Simulation summary

At the binary-encounter-Bethe (BEB) theory on G0W0 levels//ωB97X-D3(BJ) level, gaseous NbCl5(NH3) (name: amminepentachloroniobium) (remark: not checked against measurements) shows a total electron-impact ionization cross section Q_ion(100 eV) of 24.2 Å², a total electron-impact ionization cross section Q_ion(200 eV) of 18.8 Å², a total electron-impact ionization cross section Q_ion(500 eV) of 10.8 Å² and a total electron-impact ionization cross section Q_ion(1000 eV) of 6.47 Å².
According to DFT-HSE06, V_O near the orthorhombic Hf0.5Zr0.5O2(100)/amorphous SiO2 interface (in o-Hf0.5Zr0.5O2, 0.3 Å away from interface 2) (remark: one site in one model; the defect moves or rebonds away from this site; this method missed its lab check) has a defect charge transition energy (+2/0) above the valence band edge of orthorhombic Hf0.5Zr0.5O2 of 3.84 eV.